Within HSE06, a Ge DB backed by three Ge atoms near the Ge(001)/GeO2 interface (0.9 Å into the Ge from interface 1, total charge 0, reaction: Ge• + H2O → Ge-OH + H) (remark: one path at one site in one model; the bonds that change differ from those named; the released atom ends up bonded, not free; an end point may not be fully relaxed; may include a change elsewhere in the stack; more than one step, with one saddle converged; the path dips below its end; not checked against measurements) is found to have a reverse barrier of 0.38 eV.

Within transition-state theory on rev-vdW-DF2//r2SCAN+rVV10, the ligand transfer F* + AlCl2(CH3) → Cl* + AlFCl(CH3), which hands Cl to a top Si atom (originally bonded to 3 O and 1 F) on amorphous SiO2 with 4.1 F/nm² (1.45 nm² supercell) (remark: r2SCAN+rVV10 missed its lab check on barriers; a higher saddle may lie on the way; one patch of a glass that a learned potential made; the surface is metastable, as it has a lower form) is found to have a log10 of the rate of crossing the barrier in s⁻¹ (from the gas at 1 Torr, per free site, 150 °C) of -3.6, a log10 of the rate of crossing the barrier in s⁻¹ (from the gas at 1 Torr, per free site, 250 °C) of -2.9, a log10 of the rate of crossing the barrier in s⁻¹ (from the gas at 1 Torr, per free site, 350 °C) of -2.4, a log10 of the rate constant of crossing the barrier in s⁻¹ (from the adsorbed state, 150 °C) of 1.0, a log10 of the rate constant of crossing the barrier in s⁻¹ (from the adsorbed state, 250 °C) of 3.1 and a log10 of the rate constant of crossing the barrier in s⁻¹ (from the adsorbed state, 350 °C) of 4.6.

Within ωB97M-V/C-PCM//B3LYP-D4, the cleavage of the Ga–N bond by aqueous HF2⁻ in the GaCl2(H2O)-NHGa(OH)2(H2O) cluster model of GaN (3 additional explicit waters, etchant concentration 1 mol L⁻¹, via initial coordination of the entering ligand to the metal, not the lowest route located) (remark: this method missed its lab check; the metal has fewer neighbors than in many solids, so may react far more easily than its film; the metal may hold too few waters; ωB97M-V's barriers on metals are below measured ones; forms with a further bridge, which can be much lower, were left out) is found to have a Gibbs energy barrier at 25 °C (largest rise from the reactants or any minimum reached first) of 51.4 kJ/mol.

A Cl atom (bonded to In; accepting an H bond from O; one of 2 alike) of intact adsorbed InCl3 on a-HfO2 (6.7 OH/nm²) (0.84 nm⁻² coverage) was studied in r2SCAN ΔSCF on r2SCAN+rVV10 geometries (remark: its lab check passed, but had no case like this; one small patch, and a learned potential made the glass), where its core-level Cl 2p3/2 binding energy (from the vacuum level of the adsorbate-free surface, calibrated to one measured line) equals 203.18 eV.

Within CCSD(T)//ωB97X-D3(BJ), the ligand redistribution Ti(CH3)2Br2(g) + Al(CH3)3(g) → Ti(CH3)3Br(g) + Al(CH3)2Br(g) (remark: not checked against measurements) is found to have a reaction enthalpy at 298 K of 23.9 kJ/mol.

Ta substituting for Ga in ZB GaAs (charge +1, spin 1/2, about D2d symmetry, nucleus: Ta with 4 As at 2.50 Å, part of the defect and with the most spin) was studied in HSE06 (remark: transition-metal guests' couplings missed their lab check; the orbital term is left out, and may be large; the isotropic part lacks core polarization; in a test radical the isotropic part was over 25% off the all-electron value), where its axial ¹⁸¹Ta hyperfine coupling b (A∥ = a + 2b) equals -51.1 MHz.

Within r2SCAN, an O atom (bonded to 2 In and 2 Zn; 3.47 Å from the defect) at an O vacancy holding one H (charge +1; as H on metal; the missing O was bonded to 1 In and 3 Zn; nearest metals Zn at 1.9 Å, Zn at 1.9 Å, In at 2.4 Å, Zn at 2.8 Å and In at 3.0 Å) in amorphous In-Zn-O with In:Zn = 1:2 (remark: such values missed their lab check; a learned potential made the glass; includes a lasting rearrangement of the glass) is found to have a quadrupole coupling C_Q of ¹⁷O of 2.14 MHz and a field-gradient asymmetry η of 0.62.

In adatom on a freestanding GaS monolayer was studied in dielectric-dependent range-separated hybrid r2SCAN, where its most stable charge with Fermi level in mid gap equals 1 e, its highest stable charge equals 1 e and its lowest stable charge equals -1 e.